r2SCAN+U gives monoclinic Al$_2$PuCmO$_6$ (Cm) a formation energy of -3.54 eV/atom.
DFT-r2SCAN gives Rb2KRuO4 (C2) a formation energy of -1.41 eV/atom.
DFT-r2SCAN gives AgK₂RbF₆ (P2₁/c) a formation energy of -2.32 eV/atom.
DFT-r2SCAN predicts that monoclinic CdZn$_2$F$_6$ (C2/m) has a formation energy of -2.52 eV/atom.